Simulation summary

We ran r²SCAN+rVV10 on monoclinic LiTl<sub>2</sub>SnBr<sub>6</sub> (P2<sub>1</sub>/c, no. 14) and found that its field gradient Vzz (Sn) is -0.95 ×10²¹ V/m² and its field gradient's asymmetry (Sn) is 0.75.
When orthorhombic ordered Hf<sub>0.75</sub>Zr<sub>0.25</sub>Bi (Pmmn, no. 59) is calculated with r²SCAN+rVV10, the field gradient Vzz (Zr) is 6.91 ×10²¹ V/m², the field gradient's asymmetry (Zr) is 0.06, the quadrupole coupling size (Zr) is 29.4 MHz and the highest NQR line (Zr) is 8.82 MHz.
When monoclinic KTlCdBr<sub>4</sub> (P2<sub>1</sub>/m, no. 11) is calculated with r²SCAN+rVV10, the field gradient Vzz (Cd) is 3.53 ×10²¹ V/m² and the field gradient's asymmetry (Cd) is 0.47.
We ran DFT (r2SCAN) on orthorhombic La<sub>2</sub>UN<sub>4</sub> (Pbam, no. 55) and found that its field gradient Vzz (La) is -11.5 ×10²¹ V/m², its field gradient's asymmetry (La) is 0.28, its quadrupole coupling size (La) is 57.1 MHz, its highest NQR line (La) is 12.1 MHz, its field gradient Vzz (U) is -49.6 ×10²¹ V/m² and its field gradient's asymmetry (U) is 0.76.
We ran DFT (r2SCAN) on monoclinic Mn<sub>2</sub>Pd<sub>3</sub>Pt<sub>2</sub> (C2/m, no. 12) and found that its field gradient Vzz (Mn) is 1.38 ×10²¹ V/m², its field gradient's asymmetry (Mn) is 0.95, its quadrupole coupling size (Mn) is 11.0 MHz and its highest NQR line (Mn) is 2.93 MHz.
We ran DFT (r2SCAN) on orthorhombic CaPdSn<sub>6</sub> (Amm2, no. 38) and found that its field gradient Vzz (Ca) is 0.64 ×10²¹ V/m², its field gradient's asymmetry (Ca) is 0.85, its quadrupole coupling size (Ca) is 0.627 MHz, its highest NQR line (Ca) is 0.124 MHz, its field gradient Vzz (Pd) is 1.58 ×10²¹ V/m² and its field gradient's asymmetry (Pd) is 0.85.
We ran DFT (r2SCAN) on orthorhombic La<sub>4</sub>NiRu<sub>2</sub> (Fdd2, no. 43) and found that its field gradient Vzz (Ni) is -4.45 ×10²¹ V/m², its field gradient's asymmetry (Ni) is 0.53, its quadrupole coupling size (Ni) is 17.4 MHz, its highest NQR line (Ni) is 9.12 MHz, its field gradient Vzz (Ru) is -9.53 ×10²¹ V/m² and its field gradient's asymmetry (Ru) is 0.16.
When tetragonal CaFeCuC (P4/nmm, no. 129) is calculated with DFT (r2SCAN), the field gradient Vzz (Cu) is 5.75 ×10²¹ V/m², the field gradient's asymmetry (Cu) is 0.00, the quadrupole coupling size (Cu) is 30.6 MHz, the highest NQR line (Cu) is 15.3 MHz, the field gradient Vzz (C) is 1.40 ×10²¹ V/m² and the field gradient's asymmetry (C) is 0.00.